Calculations on N₂H₄* decomposition to 2 NH₂* on the (211) surface of rhodium already carrying 1.7 cyclopentadienyl (Cp) groups per square nanometer (simulation cell of 1.78 nm² in the surface plane) with harmonic transition-state theory on r²SCAN+rVV10//rev-vdW-DF2 (remark: the same calculation in rev-vdW-DF2 missed its lab check on clean surfaces' barriers; the search may have missed a lower arrangement of the layer; the slab's lower magnetic state isn't used) yield a log₁₀ of the forward rate constant k_f (s⁻¹) at 200 °C of 9.6, a log₁₀ of the forward rate constant k_f (s⁻¹) at 300 °C of 10.3, a log₁₀ of the forward rate constant k_f (s⁻¹) at 400 °C of 10.8 and a log10 of the site-normalized backward rate constant in s⁻¹ at unit coverages, 300 °C of -11.5.